DFT results

formula; space group; system; method; remark; result; expt.
stannite Cu2CdSiTe4; -; electrons in the conduction band; HSE06+SOC; -; "largest ratio of power factor to scattering time at room temperature 5.4 ×10¹⁰ W/(m K² s); largest ratio of power factor to scattering time at 600 K 15 ×10¹⁰ W/(m K² s); largest ratio of power factor to scattering time at 900 K 27 ×10¹⁰ W/(m K² s)"; -
CdIn4As4Se; R3m; free holes; r²SCAN+SOC; The undoped crystal's own electrons and holes change the coefficient by 10 μV/K or more up to 10¹⁸ per cm³ at 300 K, up to 10¹⁹ at 600 K and up to 10²⁰ at 900 K, and the second set's often at heavier doping and lower temperature too. Those values, of which some even have their sign reversed, hang on the gap, and on giving electrons and holes the same relaxation time. r2SCAN usually makes a gap too narrow. HSE06 gives these bands a gap of 0.35 eV; "Seebeck coefficient at 600 K and a carrier concentration of 1e+18 cm⁻³ -84 uV/K; Seebeck coefficient at 600 K and a carrier concentration of 1e+19 cm⁻³ 160 uV/K; Seebeck coefficient at 600 K and a carrier concentration of 1e+20 cm⁻³ 144 uV/K; Seebeck coefficient at 600 K and a carrier concentration of 1e+21 cm⁻³ 70 uV/K"; -
Ba3Y(BO3)3; R-3; -; HSE06 hybrid DFT; -; "high-frequency dielectric constant ε_∞ 3.05; refr. index 1.75; linear birefringence 0.018; reflectance R (hν < E_g) 0.074; electronic dipole polarizability 22.3 Å³ per formula unit"; -
Na2Er2B2TeO10; P21/c; temperature: 600 K; r2SCAN meta-GGA; -; "phonon frequency below which 50% of the heat is carried 57 cm^-1; phonon frequency below which 90% of the heat is carried 272 cm^-1"; -
Sn(SO3)2 (tin(IV) sulfite); P21/c; -; r2SCAN meta-GGA; -; "high-frequency dielectric constant ε_∞ 3.05; ε_0 − ε_∞ 4.41; refr. index 1.75; linear birefringence 0.116; reflectance R (hν < E_g) 0.074; electronic dipole polarizability 12.5 Å³ per formula unit"; -
SrCaGa2N2; P4mm; -; r2SCAN meta-GGA; -; "phonon free energy at 50 K 44 meV per atom; phonon free energy at 100 K 41 meV per atom; phonon free energy at 200 K 26 meV per atom; phonon free energy at 298 K 1 meV per atom; phonon free energy at 600 K -116 meV per atom; phonon free energy at 1000 K -329 meV per atom"; -
ZnBeS2; P-4m2; holes; r²SCAN+SOC; -; "Seebeck coefficient at 900 K and a carrier concentration of 1e+18 cm⁻³ 705 uV/K; Seebeck coefficient at 900 K and a carrier concentration of 1e+19 cm⁻³ 508 uV/K; Seebeck coefficient at 900 K and a carrier concentration of 1e+20 cm⁻³ 314 uV/K; Seebeck coefficient at 900 K and a carrier concentration of 1e+21 cm⁻³ 152 uV/K"; -
SnGe3O8; Immm; free holes; HSE06+SOC; -; "Seebeck coefficient at 900 K and a carrier concentration of 1e+18 cm⁻³ 690 uV/K; Seebeck coefficient at 900 K and a carrier concentration of 1e+19 cm⁻³ 492 uV/K; Seebeck coefficient at 900 K and a carrier concentration of 1e+20 cm⁻³ 298 uV/K; Seebeck coefficient at 900 K and a carrier concentration of 1e+21 cm⁻³ 131 uV/K"; -
thortveitite-type indium germanate; C2/m; In 3d5/2; HSE06 hybrid DFT; -; electron binding energy with the valence band edge E_v taken as zero 439.26 eV; -
WZ gallium(III) arsenide; -; -; r2SCAN meta-GGA; -; "rate of change of band-gap energy with temperature at room temperature -0.34 meV/K; band gap ZPR -60 meV; ΔE_g at room temperature relative to the static-lattice gap -126 meV; thermal shift of the energy gap on going from 0 to 300 K -66 meV; mean optical dielectric constant 11.10"; GaAs (F-43m): electronic permittivity 10.9 (used at 9-11 um)
Ba3Ga2Al3; P63/mmc; -; r2SCAN meta-GGA; -; "Δa/a_0 in percent at a ΔV/V_0 of 1% 0.32; percent change in lattice parameter c per 1% change in volume 0.36"; -
AgCu3In4Te8; P1; -; r²SCAN+rVV10 and r²SCAN; signs depend on the cell's orientation; "d11 0.0 pC/N; d12 0.4 pC/N; d13 -0.4 pC/N; d14 -0.6 pC/N; d15 0.0 pC/N; d16 0.1 pC/N"; -
Ba4Hf3TiO12; Amm2; -; r2SCAN meta-GGA; -; "n_a 2.132; refractive index n_b (E ∥ b) 2.121; refractive index for light polarized along the c axis 2.094"; -
MgMnSnO4; Imma; -; r²SCAN+U; -; constant-volume specific heat (Cv, 298 K) 0.516 J/g·K; -
BaSi(PO4)2; C2/m; temperature: 300 K; r2SCAN meta-GGA; -; "κ_lat (a axis) 4.7 W m⁻¹ K⁻¹; κ_ph ∥ b 8.0 W m⁻¹ K⁻¹; phonon thermal conductivity parallel to c 3.0 W m⁻¹ K⁻¹"; -
K2B12H12; Fm-3; -; r2SCAN meta-GGA; -; "electron Fröhlich coupling constant 3.29; electron polaron stabilization energy 69 meV; polaron effective mass m*_p (electron) 1.1 m_0; average LO phonon energy 20 meV"; -